DFT results

| Compound | Symmetry | Case | Functional | Remark | Result |
|---|---|---|---|---|---|
| (243) Al3Sc surface | - | L12 structure, unreconstructed, vicinal to (111), lowest-energy edge termination in PBEsol at midway chemical potentials, whose least coordinated atom is Sc with 6 neighbours, with 0.33 more Sc atoms per period than the crystal and its terraces would have | r2SCAN+rVV10 on rescaled PBEsol geometries | not checked against measurements | surface energy (chemical potentials midway between the pure elements' limits) 1.70 J/m² |
| free-standing HfO2 slab (parent phase: monoclinic P21/c, orientation: (110), cation layers: 8) | - | each face with 1 extra O in peroxide form per 38 Å² surface cell | PBEsol on r2SCAN+rVV10 geometries | not checked against measurements | surface energy (mean of both faces, relative to the crystal and free O2 at 0 K) 1.56 J/m²; energy relative to the bulk monoclinic (P21/c) phase and free O2 at 0 K 461.8 meV per cation; energy change from the bare film (per O added as a peroxide, taking up O2, negative if favorable) 0.078 eV; magnitude of the difference between its faces' vacuum levels 0.00 eV |
| substrate-free Hf0.5Zr0.5O2 film with a thickness of 6 cation layers, cut parallel to the (010) plane of the polar Pca21 crystal | - | slab with 2 additional O per side in a 27 Å² cell forming surface peroxide, c as the polar axis, Hf planes alternating with Zr planes | r2SCAN on r2SCAN+rVV10 geometries | not checked against measurements | surface energy (mean of both faces, relative to the crystal and free O2 at 0 K) 2.14 J/m²; energy relative to the bulk monoclinic (P21/c) phase and free O2 at 0 K 647.1 meV per cation; energy of the crystal that it was cut from relative to the bulk monoclinic (P21/c) phase 54.6 meV per cation; energy change from the bare film (per O added as a peroxide, taking up O2, negative if favorable) 0.152 eV; magnitude of the difference between its faces' vacuum levels 0.01 eV |
| substrate-free ZrO2 film with a thickness of 4 cation layers, cut parallel to the (111) plane of the polar Pca21 crystal | - | polar along c, F⁻ addition (positive face) paired with O-to-F exchange (negative face), 1 of each per cell, in-plane area 46 Å² | r2SCAN on r2SCAN+rVV10 geometries | not checked against measurements | surface energy (mean of both faces, relative to the crystal and free HF and H2O at 0 K) 0.78 J/m²; energy relative to the bulk monoclinic (P21/c) phase and free HF and H2O at 0 K 328.1 meV per cation; energy of the crystal that it was cut from relative to the bulk monoclinic (P21/c) phase 50.0 meV per cation; energy change from the bare film (per pair of charges put on the faces, taking up HF and giving off H2O, negative if favorable) -3.086 eV; vacuum level at the polarization's positive face minus that at its negative face 0.30 eV |
| (110) Rh2Si surface | #62 | outer planes as cut: Rh/Rh/Rh/Si at depths of 0.0/0.2/0.6/0.8 Å, axes: 5.5 × 3.9 × 7.4 Å | rev-vdW-DF2 | not checked against measurements | surface energy (at mid-range chemical potentials) 2.63 J/m²; surface energy (Si-poor limit) 2.56 J/m²; surface energy (Si-rich limit) 2.71 J/m² |
| (110) Si2Zr surface | #63 | outer planes as cut: Si/Zr/Zr/Si at depths of 0.0/0.5/1.3/1.8 Å, axes: 3.7 × 14.8 × 3.7 Å | rev-vdW-DF2 | not checked against measurements | surface energy (at mid-range chemical potentials) 2.31 J/m²; surface energy (Si-poor limit) 2.28 J/m²; surface energy (Si-rich limit) 2.34 J/m² |
| a free-standing (001) film of 5 cation layers cut from rutile (P42/mnm) TiO2 | - | bare | PBEsol on r2SCAN+rVV10 geometries | not checked against measurements | surface energy (mean of both faces) 1.72 J/m²; magnitude of the difference between its faces' vacuum levels 0.00 eV |
| (310) CoSi2 surface | #225 | - | rev-vdW-DF2 | not checked against measurements | surface energy 2.30 J/m² |
| Ti5Si3 | P63/mcm | (10-10) surface, outer planes as cut: Ti2/Ti2Si2/Ti2/Ti2 at depths of 0.0/1.6/3.2/3.8 Å | RPBE//rev-vdW-DF2 | not checked against measurements | surface energy (at mid-range chemical potentials) 2.52 J/m² |
| (110) PtSi surface | #62 | outer planes as cut: Si/Si/Pt2/Si at depths of 0.0/0.4/1.0/1.5 Å, axes: 5.7 × 3.6 × 6.0 Å | r2SCAN+rVV10//rev-vdW-DF2 | not checked against measurements | surface energy (at mid-range chemical potentials) 1.76 J/m² |
| (113) Si2Ti surface | #70 | outer planes as cut: Ti/Ti/Si/Si at depths of 0.0/0.6/0.8/1.4 Å, axes: 4.8 × 8.3 × 8.5 Å | rev-vdW-DF2 | not checked against measurements | surface energy (at mid-range chemical potentials) 2.78 J/m²; surface energy (Si-poor limit) 2.74 J/m²; surface energy (Si-rich limit) 2.82 J/m² |
| substrate-free cubic CeO2 film (Fm-3m fluorite phase, (100) orientation, 6 cation layers) | - | with 2 adsorbed H2O per face in a 29 Å² surface unit cell | PBEsol on r2SCAN+rVV10 geometries | the same calculation in r2SCAN+rVV10 missed its lab check | surface energy (mean of both faces, relative to the crystal and free H2O at 0 K) -0.03 J/m²; energy change from the bare film (per H2O taken up, negative if favorable) -1.536 eV |